Calculated properties

- Cu(111) (clean surface), surface Cu atom (bonded to 9 Cu, and to B of the adsorbate; level with the adsorbate-free surface's top heavy atom; one of 3 alike) beside reacted BI3 (split into BI (on Cu) and 2 × I (on Cu)), surface coverage 1.14 nm⁻²: r2SCAN on r2SCAN+rVV10 geometries (remark: other products may be lower) ground-state Bader charge of Cu -0.01 e, Cu Bader charge (core-hole state, incl. hole charge) 0.47 e, spread of initial-state Cu 2p3/2 binding-energy shifts over like sites (maximum minus minimum) 0.10 eV